DFT results

compound; space group; system; functional; remark; result
Sn₄HgSe₂Te₃; No. 160; -; DFT (PBEsol); -; enthalpy of formation -0.29 eV per atom
Y₂OS₂; No. 129; -; HSE06+D3(BJ); doubtful; mh* (harmonic average over directions) 0.910 m0
Pt₃S₂Te₂Se₂; -; 2D form, biaxially strained in plane by +2%; r2SCAN meta-GGA; -; conduction band minimum below the vacuum level 4.39 eV
RbAgC₂; No. 131; -; DFT (PBEsol); -; enthalpy of formation 0.45 eV per atom